Computed values

With r2SCAN meta-GGA, we obtain for IrHg (space group P4/mmm) a shear modulus of 39 GPa and an E of 109 GPa.
Calculations on MnTi3N3 (space group P4/mmm) with r2SCAN meta-GGA yield a ΔHf of -1.61 eV atom⁻¹.
With r2SCAN+U, we obtain for chromium rhodium vanadium oxide (CrRh2VO6) (space group Pc) a ΔHf of -1.72 eV atom⁻¹.
Calculations on CsTlCd2Cl6 (space group P-6m2) with r2SCAN meta-GGA yield a ΔHf of -1.53 eV atom⁻¹.
Calculations on vanadium osmium boride (V2OsB2) (space group P4/mbm) with r2SCAN meta-GGA yield a ΔHf of -0.68 eV atom⁻¹.
Calculations on erbium palladium boride (ErPdB4) (space group Pmma) with r2SCAN meta-GGA yield a cell volume per atom of 10.8 Å³/atom.
Calculations on double perovskite Sr2InNbO6 (space group P2_1/c) with r2SCAN meta-GGA yield a ρ of 5.92 g/cm^3, a formation energy ΔEcp relative to the most competing phases of -33 meV/atom and a cohesive energy of the solid of 5.85 eV atom⁻¹.
Calculations on Nd3W2N6 (space group I4/mmm) with r2SCAN meta-GGA (remark: 4f moments left out) yield a magnetic moment per atom of 0.00 μB per atom.